DFT results

[HSE] wurtzite GaN in P63mc, vacancy of Ga, charge -1, spin 1, about Cs symmetry, nucleus: Ga with 4 N at 1.92 to 1.95 Å, 1.93 Å from the atom with the most spin, mean of 2 alike (remark: the isotropic part lacks core polarization): ⁶⁹Ga isotropic hyperfine coupling = -48.8 MHz, ⁶⁹Ga anisotropic hyperfine parameter b (A∥ = a + 2b) = 1.68 MHz